DFT results

According to r2SCAN, Mo on Al's site in alpha-Al2O3 in R-3c (in its lowest form at each charge) (remark: the supercell may bias an open shell's anisotropy; not checked against measurements) has an algebraically smallest eigenvalue of P_ij, the elastic dipole tensor, in the 0 charge state (positive if the crystal expands) of 13.5 eV, an intermediate eigenvalue of the elastic dipole tensor in charge state 0 (positive for lattice expansion) of 15.6 eV and a maximum eigenvalue of the elastic dipole tensor P_ij for q = 0 (positive = expansive) of 15.6 eV.

At the HSE06 level, As on N's site in wurtzite GaN in P63mc (in its lowest form at each charge) (remark: not checked against measurements) shows a lowest principal value of the elastic dipole tensor for q = +1, E_F = E_VBM (positive = expansive) of 17.0 eV, a median eigenvalue of P_ij for q = +1 and E_F = E_v (positive = lattice expansion) of 23.1 eV and a P_max(q = +1, E_F = E_VBM), largest eigenvalue of the elastic dipole tensor (positive = expansion) of 24.2 eV.

At the DD-r2SCAN level, molybdenum at an interstitial site in 4H-silicon carbide (ground-state structure at each charge state q) (remark: not checked against measurements) shows an algebraically smallest eigenvalue of P_ij, the elastic dipole tensor, in the 0 charge state (positive if the crystal expands) of 8.2 eV, an intermediate eigenvalue of the elastic dipole tensor in charge state 0 (positive for lattice expansion) of 27.6 eV and a maximum eigenvalue of the elastic dipole tensor P_ij for q = 0 (positive = expansive) of 27.6 eV.

According to HSE06, a substitutional tellurium impurity at the oxygen site in m-hafnium oxide (ground-state structure at each charge state q) (remark: not checked against measurements) has an algebraically smallest eigenvalue of P_ij, the elastic dipole tensor, in the 0 charge state (positive if the crystal expands) of 6.1 eV, an intermediate eigenvalue of the elastic dipole tensor in charge state 0 (positive for lattice expansion) of 19.1 eV and a maximum eigenvalue of the elastic dipole tensor P_ij for q = 0 (positive = expansive) of 41.3 eV.

According to r2SCAN, C on O's site in α-quartz SiO2 in P3221 (in its lowest form at each charge) (remark: the supercell may bias an open shell's anisotropy; not checked against measurements) has an algebraically smallest eigenvalue of P_ij, the elastic dipole tensor, in the 0 charge state (positive if the crystal expands) of -0.1 eV, an intermediate eigenvalue of the elastic dipole tensor in charge state 0 (positive for lattice expansion) of 1.1 eV and a maximum eigenvalue of the elastic dipole tensor P_ij for q = 0 (positive = expansive) of 7.0 eV.

According to HSE06, a pair made of a substitutional germanium impurity at the aluminum site and hydrogen at an interstitial site in wurtzite aluminum nitride in P6_3mc (ground-state structure at each charge state q) (remark: the pair may not be bound; not checked against measurements) has a lowest principal value of the elastic dipole tensor for q = -2, E_F = E_VBM (positive = expansive) of 11.5 eV, a median eigenvalue of P_ij for q = -2 and E_F = E_v (positive = lattice expansion) of 20.0 eV and a P_max(q = -2, E_F = E_VBM), largest eigenvalue of the elastic dipole tensor (positive = expansion) of 23.8 eV.

At the DD-r2SCAN level, a pair made of a substitutional carbon impurity at the oxygen site and a substitutional chlorine impurity at the oxygen site in monoclinic gallium oxide (ground-state structure at each charge state q) (remark: not checked against measurements) shows a lowest principal value of the elastic dipole tensor for q = +1, E_F = E_VBM (positive = expansive) of 10.6 eV, a median eigenvalue of P_ij for q = +1 and E_F = E_v (positive = lattice expansion) of 21.6 eV and a P_max(q = +1, E_F = E_VBM), largest eigenvalue of the elastic dipole tensor (positive = expansion) of 23.4 eV.

At the HSE06 level, a pair made of oxygen on a lattice site and a native carbon interstitial in diamond (carbon) (ground-state structure at each charge state q) shows an algebraically smallest eigenvalue of P_ij, the elastic dipole tensor, in the 0 charge state (positive if the crystal expands) of 7.1 eV, an intermediate eigenvalue of the elastic dipole tensor in charge state 0 (positive for lattice expansion) of 10.3 eV and a maximum eigenvalue of the elastic dipole tensor P_ij for q = 0 (positive = expansive) of 67.3 eV.

At the DD-r2SCAN level, a substitutional hafnium impurity at the gallium site in IGZO in P2/m (cation-ordered cell, minimum-energy defect configuration for every charge state) (remark: not checked against measurements) shows a lowest principal value of the elastic dipole tensor for q = +1, E_F = E_VBM (positive = expansive) of 8.9 eV, a median eigenvalue of P_ij for q = +1 and E_F = E_v (positive = lattice expansion) of 9.0 eV and a P_max(q = +1, E_F = E_VBM), largest eigenvalue of the elastic dipole tensor (positive = expansion) of 17.1 eV.

According to HSE06, interstitial Zr in diamond cubic Si in Fd-3m (in its lowest form at each charge) (remark: the spin is unsure) has a lowest principal value of the elastic dipole tensor for q = +2, E_F = E_VBM (positive = expansive) of 10.4 eV, a median eigenvalue of P_ij for q = +2 and E_F = E_v (positive = lattice expansion) of 10.4 eV and a P_max(q = +2, E_F = E_VBM), largest eigenvalue of the elastic dipole tensor (positive = expansion) of 11.9 eV.

According to r2SCAN, N on O's site next to a vacancy of Mg in MgO in Fm-3m (in its lowest form at each charge) (remark: the supercell may bias an open shell's anisotropy; not checked against measurements) has a lowest principal value of the elastic dipole tensor for q = +1, E_F = E_VBM (positive = expansive) of 2.6 eV, a median eigenvalue of P_ij for q = +1 and E_F = E_v (positive = lattice expansion) of 9.4 eV and a P_max(q = +1, E_F = E_VBM), largest eigenvalue of the elastic dipole tensor (positive = expansion) of 10.7 eV.

According to r2SCAN, a vacant germanium site in quartz-type germanium dioxide (ground-state structure at each charge state q) (remark: depends on the cell's size; not checked against measurements) has an algebraically smallest eigenvalue of P_ij, the elastic dipole tensor, in the 0 charge state (positive if the crystal expands) of -20.4 eV, an intermediate eigenvalue of the elastic dipole tensor in charge state 0 (positive for lattice expansion) of 2.7 eV and a maximum eigenvalue of the elastic dipole tensor P_ij for q = 0 (positive = expansive) of 6.2 eV.